First-principles data

formula	symmetry	case	method	remark	result
pristine (101) facet of anatase TiO2	-	Si atom (in C3H9Si; bonded to 3 C, and to O of the surface) of reacted SiMe3Cl (split into C3H9Si (on O) and Cl (on Ti)), adsorbed at an areal density of 0.86/nm²	r2SCAN+rVV10	other products may be lower	r(Si-C) 1.86 angstrom; adsorbate–surface Si–O bond length 1.69 angstrom; height z (z = 0 at the top heavy atom of the adsorbate-free surface) 1.7 angstrom
molecule of H2 occupying an interstice in an amorphous oxide of In and Zn in the atomic ratio 1:1	-	Fermi level at the CBM, referenced to gas-phase H2	DD-PBE0	a learned potential made the glass; not checked against measurements	σ(E_form) over void-adjacent sites (intact H2, q = 0) 0.10 eV
the gas-phase dissociative electron attachment e⁻ + TiCl2Br → TiClBr⁻ + Cl	-	-	PBE0-D3(BJ)//ωB97X-D3(BJ)	not checked against measurements; a ground state's spin is unsure	thermochemical threshold Eth(0 K) 3.02 eV
InGaZnO4 in a low-density amorphous state at 5.53 g/cm³	-	Zn atom (bonded to 4 O; 3.09 Å from the defect) at interstitial H (charge +1; as a hydroxyl; nearest metals Zn at 2.5 Å, Ga at 2.7 Å, In at 2.8 Å, Zn at 2.9 Å and Zn at 3.0 Å)	r²SCAN	not checked against measurements; a learned potential made the glass; without the cell's charged background, about 0.2 eV higher per unit of positive charge; with the core hole its sign may differ	initial-state chemical shift of the Zn 1s binding energy from its mean in the defect-free film -0.15 eV; initial-state Zn 1s core-level binding energy shift relative to the same atom in the defect-free structure 0.12 eV
gaseous FeCpCl⁺	-	quartet, cation of: chloro(cyclopentadienyl)iron	PBE0-D3(BJ)//ωB97X-D3(BJ)	a ground state's spin is unsure	sextet–quartet electronic energy gap, E(sextet) − E(quartet) -0.06 eV; change in electronic energy from quartet to doublet 0.53 eV
gaseous PhPO3H2⁺	-	doublet, cation of: phenylphosphonic acid	ωB97X-D3(BJ)	-	distance between bonded carbon and hydrogen atoms 1.095 angstrom
gas-phase abstraction pathway from SiH3N(CH3)2 + Cl to SiH2N(CH3)2 + HCl	-	-	CCSD(T)//ωB97X-D3(BJ)	-	enthalpy of reaction at 298 K -54.3 kJ/mol
otherwise H-terminated Si(001)-2×1	-	band of the scissor of SiH2 bonded to Cl and Ge (one mode per cell) at the reacting site after the step SiH2Cl2(g) → SiH2Cl* + Cl* (at neighbouring atoms of two dimers in one row (bare Ge and bare Ge)), slab model with a cell area of 2.4 nm²	rev-vdW-DF2	the product may have lower forms	wave number (harmonic) 888 cm^-1
reaction Rh(hfac)(CO)2(g) + 11/2 H2(g) → Rh(s) + CF3CHO(g) + 3 CO(g) + 2 CH4(g) + 3 HF(g)	-	hfac: hexafluoroacetylacetonate	ωB97M(2) with measured sublimation enthalpies	the same calculation in ωB97M-V missed its lab check	ΔrH(298 K) -1.96 eV
gaseous GeCl(NH2)3	-	name: triaminochlorogermane	ωB97M-V without VV10//ωB97X-D3(BJ)	-	μ_tot 0.45 D
the reaction SiH2Br* → SiHBr* + H* on Si-terminated C49-TiSi2(021) (axes a < c < b)	-	-	optB88-vdW//rev-vdW-DF2	the same calculation in rev-vdW-DF2 missed its lab check; the barrier may be too low, as DFT didn't follow the whole path	barrier height from the adsorbed reactant to the transition state 0.53 eV
gaseous W(NtBu)2(NMe2)	-	name: bis(tert-butylimido)(dimethylamido)tungsten	B2GP-PLYP-D3(BJ)//ωB97X-D3(BJ)	not checked against measurements	ionisation energy (vertical) 6.85 eV; adiabatic ionization potential 6.18 eV; vertical electron affinity EA_v 0.94 eV; EA_ad 1.15 eV; vertical detachment energy of the anion 1.21 eV
a-Al2O3 (7.2 OH/nm²)	-	reaction MoCl5 → MoCl4* + Cl* at a full inhibitor layer of CF3C2H4SH (bound by CF3C2H4SH + OH* → C3H4SF3* + H2O; 2.7 per nm²), 1.11 nm² periodic slab model	r2SCAN+rVV10	not checked against measurements; from a constrained structure, not a true saddle; one patch of a glass that a learned potential made; the slab has a lower form	ETS − E(separated reactants) -0.30 eV; activation barrier from the adsorbed state 1.55 eV; shift of the transition-state energy by the inhibitor, inhibited less uninhibited surface, each at its best site 1.46 eV
substrate-free Hf0.5Zr0.5O2 film with a thickness of 8 cation layers, cut parallel to the (101) plane of the polar Pca21 crystal	-	polar c axis, layer-by-layer Hf/Zr ordering, coverage of 4 H2O on each face with 1 H⁺ relocated from the positive to the negative face, both per 37 Å²	r2SCAN+rVV10	not checked against measurements; the lowest empty level may be a vacuum state; some molecules are loosely bound and turn easily; sensitive to the arrangement of H; the k-mesh can miss a band edge	electron affinity χ of the positively poled surface 1.77 eV; electron affinity (EA) on the face with negative polarisation charge 0.44 eV; calculated E_gap (counting any surface states) 4.3 eV
wurtzite-type GaN with calcium substituted on 16.7% and hafnium on 16.7% of the cation sites	-	(0001) film, equibiaxial strain 0%, one SQS realization, cell contents Ga32Ca8Hf8N48	r2SCAN+rVV10	-	effective coordination of N atoms 3.6; mean bond length around N 1.994 angstrom
a-Ga2O3	-	O atom (bonded to 3 Ga at 1.85 to 1.91 Å) (the lower in coupling of 2 such), melt-quench model no. 1, without defects	r²SCAN	such values missed their lab check; a learned potential made the glass	¹⁷O quadrupole coupling constant (C_Q) 5.33 MHz; quadrupole asymmetry parameter η 0.49
organosilicate glass (SiCOH) with CH3/Si = 2/3 (Si27C18O45H54 model)	-	reaction Si-CH3 + HBr → Si-Br + CH4 of one molecule with one Si-CH3 bond, product geometry after breaking one typical 1.83 Å bond that joined the target Si (neighbors: 3 O, 1 C) to the leaving C (neighbors: 3 H, 1 Si, angles to this bond 109°, 110° and 113°)	r2SCAN+rVV10	the glass is a bond-switching model	net Bader charge of the silicon atom under attack 3.15 e; Bader charge on the Br atom of the molecule -0.70 e
4H-SiC	-	Mg_C defect, 4H, Mg_C(k), q = 0, relaxed to an off-site Mg_i–V_C-like geometry, n_def = 1×10²⁰ cm⁻³, orientational average	PBEsol (partly with r2SCAN force constants) + T-matrix and Boltzmann transport	the same calculation in r2SCAN missed its lab check; from a small supercell, whose images affect the defect strongly	phonon thermal conductivity at 300 K with the defect's mass mismatch but unchanged force constants 386 W/m·K; lattice thermal conductivity at 300 K with defect scattering from force-constant changes only 148 W/m·K
amorphous InGaZnO_x (In/Ga/Zn molar ratio 5/1/6)	-	In atom (bonded to 6 O; 2.73 Å from the defect) at interstitial H (charge +1; as a hydroxyl; nearest metals Zn at 2.6 Å, In at 2.7 Å, In at 2.7 Å, In at 2.9 Å and Zn at 2.9 Å)	r²SCAN	such values missed their lab check, which had only other elements; a learned potential made the glass	¹¹⁵In C_Q -189 MHz; quadrupole asymmetry parameter η 0.72
interstitial H in amorphous In-Ga-Sn-Zn oxide (In:Ga:Sn:Zn = 2:1:1:2)	-	charge -1, hydroxyl O bonded to Sn at 2.11 and 2.39 Å, next O at 1.96 Å from H	r²SCAN	a learned potential made the glass; this method's wavenumbers just missed their lab check	harmonic ν(O-H) 3620 cm^-1; R_O-H 0.972 angstrom; QTAIM charge of H 0.59 e
clean (0001) surface of ruthenium	-	reaction RuO4 → RuO3* + O* at a full inhibitor layer of (dimethylamino)trimethylsilane (bound by SiMe3(NMe2) → SiC5H14N* + ½ H2; 1.9 per nm²), 1.57 nm² slab cell, gas phase at 10 Pa	transition-state theory on r2SCAN+rVV10	not checked against measurements; from a constrained structure, not a true saddle; the inhibitors move aside, over an unknown barrier; with estimated vibrations	log10 of the site-normalized net reaction rate in s⁻¹ at 150 °C, with competing channels neglected 4.3; log10 of the site-normalized net reaction rate in s⁻¹ at 250 °C, with competing channels neglected 4.3; log10 of the site-normalized net reaction rate in s⁻¹ at 350 °C, with competing channels neglected 4.2
RuO2(110) surface, no adsorbates or surface termination groups	-	reaction SiMe3(NMe2) → SiMe3* + NMe2* (dissociative adsorption), 1.18 nm² simulation cell	rev-vdW-DF2//r2SCAN+rVV10	r2SCAN+rVV10 missed its lab check on barriers; a higher saddle may lie on the way; its electronic state is in doubt; r2SCAN+rVV10's magnetism here may be an artefact	activation energy from the adsorbed state 0.90 eV; saddle-point energy relative to the separated reactants -0.73 eV; reverse barrier height Eb,rev 2.23 eV; overall energy barrier (largest rise from any state to a later one) 0.90 eV
aqueous oxidation of the Si-C bond of Si(OSiH3)3-CH3 (a cluster model of a low-k organosilicate) by peracetic acid	-	3 extra explicit H2O, [etchant] = 1 M, multistep oxidation pathway	LC-ωPBE-D3(BJ)/SMD//B3LYP-D4	this method missed its lab check	G(reactant complex) − G(separated reactants) at 25 °C 24.8 kJ/mol; ΔG of the adduct intermediate with respect to the separate reactants at 25 °C 95.3 kJ/mol; Gibbs energy of the second transition state relative to the separated reactants (C-O forms, Si-C breaks, O-O breaks and H transfer, 25 °C) 192.0 kJ/mol; G(product complex) − G(separated reactants) at 25 °C -311.4 kJ/mol
amorphous SiBCN containing 8 atomic percent hydrogen (modeled as Si28B24N54C8H10)	-	reaction Si-C + NH3 → Si-NH2 + H-C of one molecule with one Si-C bond, at one 1.77 Å bond picked for a low transition state and for a low product, with the attacked Si bonded to 2 N and 1 C, and the leaving C to 1 B and 2 Si at angles of 110° and 117° to the bond	r2SCAN+rVV10	not checked against measurements; the glass is a bond-switching model; this glass's gap and easiest reactions may be those of defects	ΔE(free molecule + empty glass → pre-reaction complex) -1.88 eV
gaseous [CuBr]2	-	name: copper monobromide dimer	ωB97X-D3(BJ)	-	ω_harm (mode 1 of 6, numbered by increasing wavenumber) 68 cm^-1; ω_harm (mode 2 of 6, numbered by increasing wavenumber) 136 cm^-1; ω_harm (mode 3 of 6, numbered by increasing wavenumber) 149 cm^-1; ω_harm (mode 4 of 6, numbered by increasing wavenumber) 189 cm^-1; ω_harm (mode 5 of 6, numbered by increasing wavenumber) 252 cm^-1; ω_harm (mode 6 of 6, numbered by increasing wavenumber) 259 cm^-1
reactant complex of the gas-phase silylation Ni(acac)2 + Si2H6 → Ni(SiH3)(acac) + SiH3OC(CH3)(CHC(CH3)(O))	-	triplet; acac: acetylacetonate	ωB97X-D3(BJ)	-	length of the extra nickel-hydrogen bond connecting the two reaction partners 2.02 angstrom; Mayer bond order of the additional Ni–H bond between the two reactants 0.15; Hirshfeld fragment charge (first reactant) 0.02 e; summed atomic spin populations Σρ_spin of the reactant 1 fragment 1.96
wurtzite AlN	P63mc	As on N's site	DD-RSH-CAM	a further charge may be stable	highest stable charge q 6 e
gas-phase reaction Li(Me-amd) → Li + Me-amd	-	Me-amd: N,N'-dimethylacetamidinato	a collision-limit estimate on CCSD(T)//PBE0-D3(BJ)	not checked against measurements; the program warned about an electronic state	upper-limit estimate of log10(k∞ / s⁻¹) at T = 200 °C -26.2; upper-limit estimate of log10(k∞ / s⁻¹) at T = 300 °C -18.7; upper-limit estimate of log10(k∞ / s⁻¹) at T = 400 °C -13.5
α-cristobalite SiO2(101) with 4.9 Q3 silanols (single Si-OH) per nm²	-	reaction O-MoCl4* + MeOH → O-MoCl3(OMe)* + HCl (co-reactant's ligand exchange; following O-H* + MoCl5 → O-MoCl4* + HCl; the grafted Mo is bonded to one O of the surface), 1.63 nm² simulation cell	r2SCAN+rVV10	-	ΔZPE_ads before reaction 0.09 eV; zero-point correction to ΔE_rxn, from the separated reactants to the separated products -0.10 eV
single Hf atom on freestanding pristine monolayer 1H-MoSe2	-	-	HSE06+rVV10 on r2SCAN+rVV10 geometries	not checked against measurements; the top is a crossing of two electronic states; a lower path may be missing; the highest hop lies on one face, not in the crossing; assumes that the spin changes freely; a lower state that displaces an atom of the sheet isn't counted	penetration barrier through the sheet from the most stable site 2.41 eV
gaseous Sn(OAc)⁺	-	singlet, cation of: (acetato)tin	ωB97X-D3(BJ)	-	Hirshfeld charge on Sn 1.01 e; Hirshfeld charge on the acetato ligand -0.01 e
Mo3Al	Pm-3n, #223	O_i defect, another low-lying interstitial site, oxygen adjacent to 1 aluminum and 2 molybdenum atoms, 1.41 Å from the nearest aluminum position in the perfect crystal	RPBE on rescaled r2SCAN geometries	not checked against measurements	energy relative to the most stable r2SCAN site (O with 1 Al and 3 Mo neighbors) excluding zero-point energy 0.15 eV